DFT results

We ran DFT-HSE06 on the point defect $\mathrm{Se_{B}}$ (6-fold site) in B$_3$Ru$_2$ [P6$_3$/mmc] (sublattice concentration 1/24) and found that its near-Fermi-level density of states (DOS, window half-width ≈ 0.4 eV) is 0.162 states/eV per atom.

When the point defect $\mathrm{Fe_{Hf}}$[0] (next to 7 Co and 1 Fe) in Co$_2$FeHf$_3$ [P-3m1] (36-atom cell, μ$_i$ = μ$_i$(pure element)) is calculated with DFT-r2SCAN, the defect formation energy is 1.2 eV.

When the point defect $\mathrm{Hg_{Ga}}$ (11-fold site) in Co$_2$Ga$_3$ [P-3m1] (with 11.1% mercury) is calculated with DFT-r2SCAN, the near-Fermi-level density of states (DOS, window half-width ≈ 0.4 eV) is 0.591 states/eV per atom, the spin polarization ratio near the Fermi energy is -34.88 %, the total spin moment per cell is 4.616 μ_B and the max. atomic spin moment m$_s$ is 1.700 μ_B.

We ran DFT-PBEsol on CoFeRh$_2$Ti$_8$ [I4/mmm] and found that its near-Fermi-level density of states (DOS, window half-width ≈ 0.4 eV) is 0.898 states/eV per atom and its mixing energy relative to Ti$_4$CoRh and Ti$_4$FeRh in the P4/mmm structure is 1.135 meV per atom.